Formula	System	Method	Remark	Electrostatic potential of the top vacuum region relative to the bottom one [mV]	Frequency of the shearing vibration between rigid layers [1/cm]	Rigid-layer breathing mode frequency [1/cm]
SnSSe (S/Sn/Se, bottom to top) atop monolayer HfSe2, AbC BaC stacking	site order bottom to top, uppercase = anion, coherently strained layers	optB86b-vdW	not checked against measurements	180.7	13.4	28.3